Computed values

Within LAK on r2SCAN geometries, an In atom (bonded to 6 O at 2.13 to 2.38 Å) in amorphous indium-zinc oxide (2:1 In:Zn) (no defects, quench #5) (remark: such values missed their lab check, which had only other elements; a learned potential made the glass) is found to have a ¹¹⁵In quadrupolar coupling constant C_Q of 121 MHz.
Within r2SCAN, an O atom (bonded to 4 In; 3.44 Å from the defect) at an O vacancy (charge 0; the missing O was bonded to 3 In and 2 Zn; nearest metals In at 1.5 Å, In at 2.3 Å, In at 2.4 Å, Zn at 2.4 Å and Zn at 2.5 Å) in amorphous oxide with a metal composition of In:Ga:Zn = 4:1:1 (remark: such values missed their lab check; a learned potential made the glass) is found to have a C_Q(¹⁷O) of 2.39 MHz and a quadrupolar asymmetry of 0.83.
Within LAK on r2SCAN geometries, an O atom (bonded to 3 Ga at 1.86 to 1.97 Å) in amorphous indium-gallium oxide (1:2 In:Ga) (no defects, quench #3) (remark: such values missed their lab check; a learned potential made the glass) is found to have a C_Q(¹⁷O) of 5.79 MHz.
Within DD-RSH-CAM, Ti on Sb's site in orthorhombic Sb2Se3 [Pnma] (on the 4c site with 5 Se neighbours at a mean 2.84 Å) (remark: a lower state may be missing; this method missed its lab check on levels) is found to have a ZPL (e⁻ capture at q = +1) of 0.74 eV, a relaxation energy for electron capture in charge state +1 of 0.36 eV, a mean phonon energy Eph for capture of an electron by the +1 charge state of 24 meV, a lower bound on the Huang–Rhys factor S for electron capture in charge state +1 of 15.4, a classical electron capture barrier ΔEb (initial charge +1) of 0.10 eV and a free-to-bound emission peak (radiative electron capture, initial q = +1) of 0.38 eV.
the protolytic elimination of HCl from SiHCl₂OH + H₂O to form SiHCl(OH)₂ in the gas phase was studied in ωB97M-V//ωB97X-D3(BJ), where its Eckart tunneling correction factor for the highest transition state at 100 °C equals 1, its Eckart tunneling correction factor for the highest transition state at 200 °C equals 1, its Eckart tunneling correction factor for the highest transition state at 300 °C equals 1 and its Eckart tunneling correction factor for the highest transition state at 400 °C equals 1.
A Si atom (in C4H12NSi; bonded to N and 2 C, and to O of the surface) of reacted SiMe2(NMe2)2 (split into C4H12NSi (on Ga and O) and C2H6N (on Ga)) on clean (010) surface of β-Ga₂O₃ (surface coverage 0.73 nm⁻²) was studied in HSE06 ΔSCF on r2SCAN+rVV10 geometries (remark: not checked against measurements; the surface is metastable, as it has a lower form; other products may be lower), where its change in Si 2p3/2 binding energy from that of Si bonded to 2 N and 2 C in bis(dimethylamino)dimethylsilane (BDMADMS) vapour equals 1.78 eV.
An O atom (neighbours Ga at 1.78 Å (which has 4 O), Ga at 1.80 Å (4 O); 3.77 Å from the defect) at an O vacancy (charge 0; the missing O was bonded to 1 In and 2 Ga; nearest metals Ga at 1.4 Å, Ga at 1.5 Å, In at 3.3 Å, In at 3.4 Å and Ga at 3.5 Å) in amorphous oxide with a metal composition of In:Ga:Zn = 1:2:1 was studied in r2SCAN ΔSCF (remark: not checked against measurements; a learned potential made the glass; includes a lasting rearrangement of the glass), where its XPS chemical shift ΔEb of the O 1s level relative to its mean in the defect-free film equals -0.52 eV.
Cu-doped CdTe (F-43m, 9.0×10²⁰ cm⁻³, 6.25% of Cd sites substituted) (periodic doping, neutral charge state, lattice vectors held at pristine r2SCAN+rVV10 values, SOC off) was studied in LAK on r2SCAN geometries (remark: not checked against measurements), where its number of free holes contributed by each dopant atom equals 1.
Cr on Si's site in 3C-SiC [F-43m] (3C polytype, charge 0, spin 1, about Td symmetry, nucleus: Si with 4 C at 1.89 Å, 5.34 Å from the atom with the most spin, mean of 12 alike) was studied in DD-PBE0 on HSE06 geometries, where its Voronoi spin population of the atom equals 0.000 electrons.
P21/c HfO₂ co-doped with 12.5% Y and 6.25% Ge on the cation sublattice, charge-compensated by vacancies on 3.12% of O sites (fully relaxed, single Hf₂₆Y₄Ge₂O₆₂ SQS) was studied in r2SCAN+rVV10 (remark: not checked against measurements), where its ⟨ε∞⟩ equals 4.43.
Within PBEsol ΔSCF on r2SCAN+rVV10 geometries, a C atom (bonded to 3 H and C; one of 4 alike) of intact adsorbed SiH2(NEt2)2 on OH-terminated m-HfO₂(-111) (terminal OH: 2.3 nm⁻², bridging OH: 2.3 nm⁻²) (surface coverage 0.57 nm⁻²) (remark: its lab check passed, but had no case like this) is found to have a C 1s BE (vs. E_vac of the adsorbate-free surface, one-point calibration to experiment) of 289.48 eV.
A Ge atom (bonded to 3 Si at 2.38 to 2.42 Å and 1 Ge at 2.43 Å; 3.8 Å from the defect's centre; 0.7 Å into the Si0.5Ge0.5 from the interface) at a Ge vacancy (charge -1; spin moment 1 μB; 3.5 Å into the Si0.5Ge0.5 from the interface) in a stack of pseudomorphic Si0.5Ge0.5 on Si(001) was studied in r2SCAN ΔSCF on HSE06 geometries (remark: atoms' shifts narrowly missed their lab check; one small model of the interface; the mean of any spin-split line), where its EB(Ge 2p) − ⟨EB⟩(Ge 2p inside defect-free Si₀.₅Ge₀.₅) equals -0.34 eV.
Within HSE06, substitutional Mo on the Zn site in ZnO (charge +3, spin 1/2, about Cs symmetry, nucleus: O with 4 Zn at 1.94 to 1.98 Å, 4.02 Å from the atom with the most spin, mean of 2 alike) is found to have a ¹⁷O principal hyperfine coupling constant (smallest in magnitude) of -1.71 MHz, a principal component of A(¹⁷O) with the second-largest magnitude of -1.80 MHz, a principal component of A(¹⁷O) with the largest absolute value of -3.30 MHz and a core spin-polarisation contribution to A_iso(¹⁷O) of 0.25 MHz.
Within LAK on r2SCAN geometries, an O atom (bonded to 1 In and 3 Zn; 3.30 Å from the defect) at interstitial H (charge -1; as H on metal; nearest metals In at 1.8 Å, Zn at 2.7 Å, In at 2.8 Å, Zn at 2.9 Å and Zn at 2.9 Å) in amorphous In-Zn oxide (In:Zn = 1:5) (remark: such values missed their lab check; a learned potential made the glass; usually not the lowest form at this charge; includes a lasting rearrangement of the glass) is found to have a C_Q(¹⁷O) of -1.56 MHz.
Within r2SCAN+rVV10, XeF2 adsorbed on θ-TaN(0001), with a full layer of NH in the places of the next N (coverage 1.12 per nm², reacted: split into Xe (unbound) and 2 × HF (with H from the surface, unbound), 2 Xe-F bonds opened) (remark: not checked against measurements; an idealized termination) is found to have an E_ads for reactive adsorption from the gas phase (negative if exothermic) of -3.73 eV.
A Zn atom (bonded to 4 O; 2.74 Å from the defect) at an O vacancy holding one H (charge -1; as H on metal; the missing O was bonded to 1 In, 2 Ga and 1 Zn; nearest metals In at 1.6 Å, Ga at 2.0 Å, Ga at 2.1 Å, Zn at 2.7 Å and Ga at 3.5 Å) in amorphous oxide with a metal composition of In:Ga:Zn = 2:3:1 was studied in HSE06 on r2SCAN geometries (remark: such values missed their lab check; a learned potential made the glass; it may ionize in a larger cell; metals trap two of the electrons, and in HSE06 such forms are almost never as stable as charge +1), where its ⁶⁷Zn C_Q equals 47.7 MHz.
Within HSE06 ΔSCF on r2SCAN geometries, a defect pair of substitutional Na on the Mg site and substitutional Ga on the Mg site in MgO (charge 0, atom: Ga with 6 O at 2.00 to 2.07 Å, part of the defect) (remark: such values missed their lab check, which had only other elements) is found to have a Ga 2p core-level shift with respect to Ga_Mg in the +1 charge state of -0.42 eV.
Ru [Fm-3m] (in shear on (111) along [-1-12], other stresses relaxed) was studied in RPBE (remark: past the first instability in r2SCAN), where its true (Cauchy) shear stress when sheared by 10.5% equals 15.9 GPa, its true (Cauchy) shear stress when sheared by 14% equals 20.9 GPa, its true (Cauchy) shear stress when sheared by 17.5% equals 25.1 GPa, its true (Cauchy) shear stress when sheared by 21% equals 28.2 GPa, its true (Cauchy) shear stress when sheared by 24.5% equals 29.4 GPa and its true (Cauchy) shear stress when sheared by 26.2% equals 29.0 GPa.
Within PBEsol ΔSCF on r2SCAN+rVV10 geometries, a C atom (in C4H10AlO; bonded to H, O and 2 C) of the adsorbed product of the step O-H* + AlMe2(OiPr) → O-AlMe(OiPr)* + CH4 on amorphous Ta2O5 with 4.7 OH per nm² (coverage 0.79 per nm²) (remark: its lab check passed, but had no case like this; one small patch, and a learned potential made the glass; the surface is metastable, as it has a lower form; the product may have lower forms) is found to have a C 1s BE (vs. E_vac of the adsorbate-free surface, one-point calibration to experiment) of 290.82 eV.
Within ωB97X-D3(BJ), the gas-phase ligand exchange Co(tmeda)Cl2 + SiH3N(CH3)2 → Co(N(CH3)2)(tmeda)Cl + SiH3Cl (tmeda: tetramethylethylenediamine) is found to have a reaction entropy change ΔS at 298 K and a pressure of 1 bar of -14.5 J/(mol K) and a ZPE contribution to the enthalpy of reaction of -3.7 kJ mol⁻¹.
Within TASK, O-deficient site (V_O) with added H close to the a-ZrO₂/a-Al₂O₃ interface (a-Al₂O₃ side of interface 1, d = 0.1 Å) (remark: one site in one model; the same calculation in HSE06 missed its lab check) is found to have a (0/-1) charge transition level above the VBM of amorphous ZrO₂ of 4.41 eV.
Within r2SCAN+rVV10, the etch step (*N)2(*NH)SiF + H2O(g) → (*N)(*NH)SiF(OH) + *NH (H2O breaking the Si-N back bond (to *N)) on amorphous Si₃N₄ surface with 4.3 F/nm² and 4.3 NH/nm² (reacting Si: initial d(Si-F) = 1.59 Å, d(Si-N) = 1.69, 1.80, 1.84 Å, 1.84 Å bond broken, 1.16 nm² supercell) (remark: not checked against measurements; its edge-sharing tetrahedra may be unusually reactive; one patch of a glass that a learned potential made; one site of one small amorphous model; the surface is metastable, as it has a lower form) is found to have a product energy relative to the separated reactants of -2.05 eV.
The Ir vacancy in Al₃Ir [P6₃/mmc, hexagonal] was studied in r2SCAN + transition-state theory with r2SCAN vibrations (remark: this method missed its lab check on diffusion in compounds; its lowest form is Al vacancy plus Al on Ir's site; a lower path may exist; may depend on the cell's size; may not be converged with the cell's size; uses lower magnetic states in which it wasn't relaxed; the crystal distorts easily, so it may depend on the cell), where its base-10 logarithm of the point-defect diffusivity (cm²/s) at 300 °C for migration within the basal plane equals -30.7.
the reaction MoO2(acac)2* → MoO(acac)2* + O* on Mo(321) precovered with 1.2 acac per nm² (1.67 nm² cell, acac: acetylacetonate) was studied in harmonic transition-state theory on RPBE//rev-vdW-DF2 (remark: the saddle has no imaginary mode on a rigid slab; may be too fast, as any rise to the separated fragments isn't counted), where its decadic logarithm of the forward rate coefficient in s⁻¹ at 200 °C equals 13.0, its decadic logarithm of the forward rate coefficient in s⁻¹ at 300 °C equals 13.1, its decadic logarithm of the forward rate coefficient in s⁻¹ at 400 °C equals 13.1 and its log10 of the reactive sticking coefficient at 300 °C, neglecting site blocking by the layer equals 0.0.
Within ωB97M-V/SMD//B3LYP-D4, the second intermediate in the aqueous cleavage of the W-O bond of WO2(OH)-OWO2OH (a cluster model of WO3) by oxalic acid (3 further explicit waters, etchant at 1 mol/L, a path on which the metal first binds the new group; at this point: with the bond whole and a new group other than water on the metal) is found to have a Wiberg bond index of the W–O bond to the leaving group of 0.78, an intrinsic atomic orbital (IAO) charge on the W center of 2.06 e and an IAO atomic charge on the departing O atom of -0.78 e.
Within HSE06, monoclinic (P21/c) HfO2 with Ca on 3.12% of the cation sites and W on 3.12% of the cation sites (stress-free, one quasi-random Hf30CaWO64 cell) (remark: not checked against measurements) is found to have a calculated electronic band gap (counting any defect levels) of 3.77 eV.
The removal of one surface atom as SiS(g) on reconstructed clean C54-TiSi₂(001) after adsorption of 5.1 S per nm² (periodic surface cell, 1.57 nm² in area) was studied in RPBE//r2SCAN+rVV10 (remark: not checked against measurements; a rebuilt layer, which a real surface needn't reach; an upper bound), where its E_rem, lowest value among the sites found, any ligands sourced from the surface equals 3.65 eV.
Within r2SCAN, 30° Shockley partial dislocation with an Hf interstitial in Si [Fd-3m, cubic] (Burgers vector 1/6⟨112⟩, line along ⟨110⟩, glide plane (111), core structure: glide set, with its core atoms paired along the line, one defect per 15.4 Å of line) is found to have a shortest interatomic distance from Hf in the bulk crystal (charge state +1) of 2.51 Å, a Löwdin charge of Hf in the bulk, charge state +1 of 0.06 e and a Hirshfeld μ(Hf), bulk site, charge state +1 of 0.80 μB.
an O vacancy with added F near the interface of SiO₂ on Si₀.₅Ge₀.₅(001) strained to Si (0.3 Å from interface 1 on the Si₀.₅Ge₀.₅ side) was studied in HISS (remark: one site in one model; not checked against measurements), where its passivation energy referenced to molecular F₂ (negative = exothermic, EF at mid-gap of Si₀.₅Ge₀.₅) equals -3.91 eV and its ΔE_pass for HF → 1/2 H₂ passivation (exothermic < 0), EF at midgap of Si₀.₅Ge₀.₅ equals -0.87 eV.
Within rev-vdW-DF2, NbBr₅* + Si* → NbBr₄* + SiBr* at the Si-terminated (10-12) facet of NbSi₂ with 13.7 Si per nm² already preadsorbed (slab area 1.53 × 10⁻¹⁴ cm² per cell) (remark: this method missed its lab check on clean surfaces' barriers; the surface itself rearranges; the layer has a lower arrangement that the search missed) is found to have an activation energy relative to the separately adsorbed reactants of 0.80 eV.
The band of the bend of NH bonded to Hf and N (mixed with the rock of CH3 bonded to N; the higher in wavenumber of 2 such; one mode per cell) at the reacting site after the step O-HfCl3* + Me2NNH2 → O-HfCl2(NHNMe2)* + HCl (earlier: HfCl4 binds at O-H and loses Cl as HCl) on α-cristobalite SiO₂(101) with a single-silanol density of 4.9 nm⁻² (computational cell 1.6 nm² in area) was studied in rev-vdW-DF2 (remark: such values missed their lab check in r2SCAN+rVV10; the product may have lower forms), where its harmonic normal-mode frequency equals 1252 cm⁻¹.
Within LAK ΔSCF on r2SCAN geometries, an In atom (neighbours O at 2.02, 2.12, 2.15, 2.17 and 2.20 Å; nearest metal In at 3.17 Å; 2.36 Å from the defect) at an O vacancy (charge +2; the missing O was bonded to 4 In; nearest metals In at 2.2 Å, In at 2.2 Å, In at 2.4 Å, In at 2.4 Å and In at 3.0 Å) in amorphous indium-zinc oxide (5:1 In:Zn) (remark: not checked against measurements; a learned potential made the glass; without the cell's charged background, about 0.2 eV higher per unit of positive charge) is found to have a XPS chemical shift ΔEb of the In 3d level relative to its mean in the defect-free film of -0.10 eV.